Simulation summary

compound  case  functional  remark  result
O_i point defect near the interface of a-Al2O3 on a-In3GaZn2O8  2.4 Å inside amorphous In3GaZn2O8 from interface 1, 2×Ga + 1×O bonding in charge state +2, 2×Ga + 1×Zn in charge state -2  DFT (r2SCAN)  one site in one model; one charge is only metastable; the glass itself may hold the carrier; the defect moves or rebonds away from this site; not converged with the cell's size; the same calculation in HSE06 missed its lab check  thermodynamic charge-state transition energy (+2/+1) measured from the valence band top of amorphous In3GaZn2O8 -0.36 eV
carbon substituting for oxygen together with added hydrogen near the amorphous HfO2/amorphous In3GaZn2O8 interface  0.5 Å from interface 1 on the amorphous In3GaZn2O8 side  DFT (r2SCAN)  one site in one model; a metastable level in HSE06; the glass itself may hold the carrier; the same calculation in HSE06 missed its lab check  thermodynamic charge-state transition energy (0/-1) measured from the valence band top of amorphous In3GaZn2O8 1.15 eV